Calculated properties

Within r2SCAN meta-GGA, MoCoZn2 (space group P4mm) is found to have an absorption of a small sphere in water (400 to 700 nm) of 8.5 μm²/μm³ and an absorption of a small sphere in water (700 to 1350 nm) of 3.8 μm²/μm³.

Within r2SCAN meta-GGA, W3Mo5 (space group Pmm2) is found to have an absorption of a small sphere in water (400 to 700 nm) of 9.2 μm²/μm³ and an absorption of a small sphere in water (700 to 1350 nm) of 4.9 μm²/μm³.

Ba5InBr5 (space group C2/m) was studied in r2SCAN+rVV10, where its absorption of a small sphere in water (400 to 700 nm) equals 20 μm²/μm³ and its absorption of a small sphere in water (700 to 1350 nm) equals 11 μm²/μm³.

Within r2SCAN meta-GGA, orthorhombic ZnPdCa (space group Pnma) is found to have an absorption of a small sphere in water (400 to 700 nm) of 27 μm²/μm³ and an absorption of a small sphere in water (700 to 1350 nm) of 6.0 μm²/μm³.

Within r2SCAN meta-GGA, tetragonal Al2MgY (space group P4/mmm) is found to have an absorption of a small sphere in water (400 to 700 nm) of 13 μm²/μm³ and an absorption of a small sphere in water (700 to 1350 nm) of 5.6 μm²/μm³.

Within r2SCAN meta-GGA, orthorhombic Al2ZnMgSr (space group Imm2) is found to have an absorption of a small sphere in water (400 to 700 nm) of 14 μm²/μm³ and an absorption of a small sphere in water (700 to 1350 nm) of 6.3 μm²/μm³.

tetragonal BiSn3Au4Sr2 (space group P-4m2) was studied in r2SCAN meta-GGA, where its absorption of a small sphere in water (400 to 700 nm) equals 20 μm²/μm³ and its absorption of a small sphere in water (700 to 1350 nm) equals 6.7 μm²/μm³.

Within r2SCAN meta-GGA, orthorhombic Ga2Au7Ag2 (space group Immm) is found to have an absorption of a small sphere in water (400 to 700 nm) of 22 μm²/μm³ and an absorption of a small sphere in water (700 to 1350 nm) of 2.4 μm²/μm³.

tetragonal CuNi6Fe (space group P4/mmm) was studied in r2SCAN meta-GGA, where its absorption of a small sphere in water (400 to 700 nm) equals 14 μm²/μm³ and its absorption of a small sphere in water (700 to 1350 nm) equals 3.5 μm²/μm³.

Within r2SCAN meta-GGA, NiAgSb4 (space group P21/c) is found to have an absorption of a small sphere in water (400 to 700 nm) of 11 μm²/μm³ and an absorption of a small sphere in water (700 to 1350 nm) of 3.3 μm²/μm³.

rhombohedral YLaTe2 (space group R3m) was studied in r2SCAN+rVV10, where its absorption of a small sphere in water (400 to 700 nm) equals 18 μm²/μm³ and its absorption of a small sphere in water (700 to 1350 nm) equals 13 μm²/μm³.

tetragonal AuNiCa2N (space group P4/mmm) was studied in r2SCAN meta-GGA, where its absorption of a small sphere in water (400 to 700 nm) equals 27 μm²/μm³ and its absorption of a small sphere in water (700 to 1350 nm) equals 5.8 μm²/μm³.

hexagonal Zn3Cu2La (space group P6/mmm) was studied in r2SCAN meta-GGA, where its absorption of a small sphere in water (400 to 700 nm) equals 22 μm²/μm³ and its absorption of a small sphere in water (700 to 1350 nm) equals 4.4 μm²/μm³.

Within r2SCAN meta-GGA, tetragonal Al3Au4AgY2 (space group P-4m2) is found to have an absorption of a small sphere in water (400 to 700 nm) of 30 μm²/μm³ and an absorption of a small sphere in water (700 to 1350 nm) of 3.9 μm²/μm³.

Within r2SCAN meta-GGA, hexagonal Bi2Ti7 (space group P-62m) is found to have an absorption of a small sphere in water (400 to 700 nm) of 13 μm²/μm³ and an absorption of a small sphere in water (700 to 1350 nm) of 4.2 μm²/μm³.

Within r2SCAN meta-GGA, tetragonal Ni2MgSc2 (space group P4/mbm) is found to have an absorption of a small sphere in water (400 to 700 nm) of 20 μm²/μm³ and an absorption of a small sphere in water (700 to 1350 nm) of 5.1 μm²/μm³.

tetragonal CdPt5Sb (space group P4/mmm) was studied in r2SCAN meta-GGA, where its absorption of a small sphere in water (400 to 700 nm) equals 14 μm²/μm³ and its absorption of a small sphere in water (700 to 1350 nm) equals 3.5 μm²/μm³.

Within r2SCAN meta-GGA, hexagonal Ag2Sr (space group P6/mmm) is found to have an absorption of a small sphere in water (400 to 700 nm) of 30 μm²/μm³ and an absorption of a small sphere in water (700 to 1350 nm) of 9.1 μm²/μm³.

tetragonal Fe2TiZr (space group P4/mmm) was studied in r2SCAN meta-GGA, where its absorption of a small sphere in water (400 to 700 nm) equals 13 μm²/μm³ and its absorption of a small sphere in water (700 to 1350 nm) equals 6.5 μm²/μm³.

orthorhombic Ga2Cu5Ca (space group Immm) was studied in r2SCAN meta-GGA, where its absorption of a small sphere in water (400 to 700 nm) equals 28 μm²/μm³ and its absorption of a small sphere in water (700 to 1350 nm) equals 2.5 μm²/μm³.

tetragonal RhNb2Ti (space group P4mm) was studied in r2SCAN meta-GGA, where its absorption of a small sphere in water (400 to 700 nm) equals 12 μm²/μm³ and its absorption of a small sphere in water (700 to 1350 nm) equals 3.2 μm²/μm³.

orthorhombic GaInCa3 (space group Cmcm) was studied in r2SCAN meta-GGA, where its absorption of a small sphere in water (400 to 700 nm) equals 35 μm²/μm³ and its absorption of a small sphere in water (700 to 1350 nm) equals 5.6 μm²/μm³.

Within r2SCAN meta-GGA, Ti2InN (space group R-3m) is found to have an absorption of a small sphere in water (400 to 700 nm) of 14 μm²/μm³ and an absorption of a small sphere in water (700 to 1350 nm) of 4.9 μm²/μm³.

Within r2SCAN meta-GGA, rhombohedral Ir3Ni (space group R-3m) is found to have an absorption of a small sphere in water (400 to 700 nm) of 8.3 μm²/μm³ and an absorption of a small sphere in water (700 to 1350 nm) of 1.8 μm²/μm³.